Computed values

According to HSE06 hybrid DFT, monoclinic K<sub>2</sub>O<sub>5</sub>S<sub>2</sub> (P2<sub>1</sub>/m) (biaxially strained by -2.25% in the (001) plane, cell otherwise fixed) has a calculated bandgap of 4.93 eV.

According to vdW-DF-cx, orthorhombic InN<sub>4</sub>Sc<sub>2</sub>Y (Pmmm) (biaxial ε<sub>∥</sub> = +1.5%, (010) plane) has a calculated bandgap of 0.65 eV.

According to DD-RSH-CAM, orthorhombic Na<sub>2</sub>O<sub>4</sub>Pd<sub>3</sub> (Immm) has a calculated bandgap of 2.77 eV.

At the HSE06 hybrid DFT level, trigonal Mo<sub>3</sub>Se<sub>2</sub>Te<sub>4</sub> (P3m1) shows a calculated bandgap of 0.67 eV.

At the HSE06+D3(BJ) level, monoclinic PtS<sub>6</sub>Se<sub>2</sub> (C2/m) shows a calculated bandgap of 1.12 eV.

According to r2SCANh, orthorhombic CdO<sub>2</sub>Rb<sub>2</sub> (Ibam) (lattice parameters set to Rb<sub>2</sub>ZnO<sub>2</sub> values) has a calculated bandgap of 3.12 eV.

According to GW (G₀W₀@r2SCAN), tetragonal Au<sub>2</sub>Cu<sub>2</sub>S<sub>4</sub>Ti (I-42m) (lattice parameters set to Ag<sub>2</sub>Cu<sub>2</sub>TiS<sub>4</sub> values) has a calculated bandgap of 1.27 eV.

According to HSE06 hybrid DFT, cubic ordered Al<sub>0.25</sub>Ga<sub>0.75</sub>N (Pm-3m) has a calculated bandgap of 2.23 eV. In experiments on Al0.25Ga0.75N (alloy), the optical gap is 4.2 eV (film, nanostructure, 10 K, approximate absorption edge, waveguide layer in GaN quantum dot heterostructure, photoluminescence excitation).

According to HSE06 hybrid DFT, tetragonal ordered KBaAs<sub>0.5</sub>P<sub>0.5</sub> (P-4m2) has a calculated bandgap of 1.63 eV.

According to r2SCAN0, triclinic ordered GaTe<sub>0.5</sub>S<sub>2.5</sub> (P1) has a calculated bandgap of 3.42 eV.

At the HISS+SOC level, rhombohedral ordered PbS<sub>0.25</sub>Te<sub>0.75</sub> (R-3m) (remark: doubtful: the k-points may have missed a band edge, or a crossing of bands) shows a calculated bandgap of 0.27 eV.

At the HSE06+D3(BJ) level, triclinic F<sub>4</sub>GaHg (P-1) shows a calculated bandgap of 3.61 eV.

According to DFT-LDA, tetragonal N<sub>4</sub>Ti<sub>4</sub>Zr (I4/m) (biaxial ε<sub>∥</sub> = -4.5%, (001) plane) has a calculated bandgap of 0.00 eV.

At the HSE06 hybrid DFT level, trigonal Co<sub>2</sub>GeSi<sub>2</sub> (P-3m1) shows a calculated bandgap of 0.00 eV.

According to DFT (PBEsol), tetragonal PdSi<sub>2</sub>YZn (I-4m2) has a calculated bandgap of 0.00 eV.

At the r2SCANh level, tetragonal AuO<sub>4</sub>Sb (I-4) shows a calculated bandgap of 3.02 eV.